At the HSE06 level, a vacancy of B beside a vacancy of N in free-standing monolayer h-BN (remark: not checked against measurements) shows a formation energy when neutral (from α-B and N2 gas) of 11.81 eV, a formation energy when neutral (B-rich) of 9.14 eV and a formation energy when neutral (N-rich) of 9.14 eV.
According to r2SCAN+rVV10, substitutional N2 on the Se site in a freestanding 2H-WSe2 monolayer (remark: the same atoms are lower as another defect; not checked against measurements) has a formation energy when neutral (from N2 gas and solid Se) of 2.99 eV.
According to rev-vdW-DF2, substitutional CO on the S site in a freestanding 2H-MoS2 monolayer (remark: a lower bound, as the guest's own compounds aren't counted; not checked against measurements) has a formation energy when neutral (Mo-rich, with C from graphite and O from O2 gas) of -0.23 eV and a formation energy when neutral (S-rich, with C from graphite and O from O2 gas) of 1.11 eV.
At the HSE06 level, Sb substituting for Mo in free-standing monolayer 2H-MoTe2 (remark: a lower bound, as the guest's own compounds aren't counted; not checked against measurements) shows a formation energy when neutral (Mo-rich, with Sb from solid Sb) of 3.67 eV and a formation energy when neutral (Te-rich, with Sb from solid Sb) of 2.67 eV.
At the HSE06 level, free-standing InSe monolayer with N at the Se site (remark: not checked against measurements) shows a formation energy when neutral (from N2 gas and solid Se) of 3.29 eV.
At the r2SCAN+rVV10 level, Cl on S's site beside Cl on S's site in the same plane in free-standing monolayer 2H-WS2 (remark: not checked against measurements) shows a formation energy when neutral (from Cl2 gas and α-S) of 2.66 eV.
At the r2SCAN+rVV10 level, Fe substituting for Se in free-standing monolayer 2H-MoSe2 (remark: a lower bound, as the guest's own compounds aren't counted; not checked against measurements) shows a formation energy when neutral (Mo-rich, with Fe from bcc Fe) of 2.82 eV and a formation energy when neutral (Se-rich, with Fe from bcc Fe) of 3.84 eV.
According to r2SCAN+rVV10, free-standing 1T-SnSe2 monolayer with Al at the Sn site (remark: a carrier spreads over the cell; a lower bound, as the guest's own compounds aren't counted; not checked against measurements) has a formation energy when neutral (Sn-rich, with Al from fcc Al) of -0.18 eV and a formation energy when neutral (Se-rich, with Al from fcc Al) of -1.30 eV.